With r2SCAN+U, we obtain for CoFeCrO4 in Imma (at 300 K) a Λ_median of heat-carrying phonons of 150 nm, a median heat-carrier speed of 3.8 km/s and a median lifetime of the phonons responsible for heat conduction of 33 ps.

Calculations on C2CaNiO6 in R-3 (at 300 K) with r2SCAN+U yield a Λ_median of heat-carrying phonons of 26 nm, a median heat-carrier speed of 3.6 km/s and a median lifetime of the phonons responsible for heat conduction of 5.3 ps.

Calculations on Cu2HgSnTe2S2 in C2 (at 300 K) with r2SCAN+rVV10 yield a Λ_median of heat-carrying phonons of 44 nm, a median heat-carrier speed of 1.6 km/s and a median lifetime of the phonons responsible for heat conduction of 30 ps.

Calculations on monoclinic iron germanide (at 600 K) with r2SCAN yield a Λ_median of heat-carrying phonons of 4.6 nm, a median heat-carrier speed of 2.4 km/s and a median lifetime of the phonons responsible for heat conduction of 2.1 ps.

With r2SCAN, we obtain for CaHfO3 in R-3 (at 600 K) a Λ_median of heat-carrying phonons of 34 nm, a median heat-carrier speed of 2.9 km/s and a median lifetime of the phonons responsible for heat conduction of 9.6 ps.

With r2SCAN, we obtain for melilite-type Be2Gd2GeO7 (at 300 K) a Λ_median of heat-carrying phonons of 100 nm, a median heat-carrier speed of 3.3 km/s and a median lifetime of the phonons responsible for heat conduction of 23 ps.

With r2SCAN, we obtain for Li3TaO4 (lithium orthotantalate) in P2/c (at 300 K) a Λ_median of heat-carrying phonons of 32 nm, a median heat-carrier speed of 3.5 km/s and a median lifetime of the phonons responsible for heat conduction of 8.5 ps.

With r2SCAN, we obtain for Ba2O7Sb2 in Imma (at 300 K) a Λ_median of heat-carrying phonons of 14 nm, a median heat-carrier speed of 2.4 km/s and a median lifetime of the phonons responsible for heat conduction of 5.4 ps.

With r2SCAN+U, we obtain for O6SrW2 in C2/m (at 600 K) a Λ_median of heat-carrying phonons of 9.6 nm, a median heat-carrier speed of 2.3 km/s and a median lifetime of the phonons responsible for heat conduction of 4.1 ps.

Calculations on SrPo (strontium polonide) in Fm-3m (at 300 K) with r2SCAN+rVV10 yield a Λ_median of heat-carrying phonons of 33 nm, a median heat-carrier speed of 1.5 km/s and a median lifetime of the phonons responsible for heat conduction of 20 ps.

With r2SCAN, we obtain for MoN3Y in P21/m (at 600 K) a Λ_median of heat-carrying phonons of 25 nm, a median heat-carrier speed of 3.2 km/s and a median lifetime of the phonons responsible for heat conduction of 6.9 ps.

Calculations on hexagonal lutetia (at 300 K) with r2SCAN yield a Λ_median of heat-carrying phonons of 12 nm, a median heat-carrier speed of 3.0 km/s and a median lifetime of the phonons responsible for heat conduction of 4.5 ps.

Calculations on AlCuSe4Sn in I-4 (at 600 K) with r2SCAN+rVV10 yield a Λ_median of heat-carrying phonons of 45 nm, a median heat-carrier speed of 2.0 km/s and a median lifetime of the phonons responsible for heat conduction of 21 ps.

With r2SCAN+U, we obtain for WMoF6 in R-3 (at 600 K) a Λ_median of heat-carrying phonons of 8.9 nm, a median heat-carrier speed of 2.9 km/s and a median lifetime of the phonons responsible for heat conduction of 2.9 ps.

With r2SCAN, we obtain for Cl3O6Pr3U in P63/m (at 300 K) a Λ_median of heat-carrying phonons of 17 nm, a median heat-carrier speed of 2.3 km/s and a median lifetime of the phonons responsible for heat conduction of 6.0 ps.

Calculations on AsInSeZn in R3m (at 600 K) with r2SCAN+rVV10 yield a Λ_median of heat-carrying phonons of 47 nm, a median heat-carrier speed of 2.1 km/s and a median lifetime of the phonons responsible for heat conduction of 21 ps.